{"formula": "barium yttrium titanium oxide (BaY₂TiO₆)", "sg": "Pnma", "xc": "r2SCAN meta-GGA", "E_form [eV/atom]": -3.6}